formula	system	method	length of the C–H bond [angstrom]	length of the C–Si bond [angstrom]	Δz above the uppermost heavy atom of the adsorbate-free surface [angstrom]
α-cristobalite SiO2(101) with 4.9 single silanols per nm²	C atom (in a molecule with no bond to the surface; bonded to 3 H and Si; one of 3 alike) of intact adsorbed SiMe3(OMe), coverage 0.61 per nm²	r2SCAN+rVV10	1.09	1.86	1.9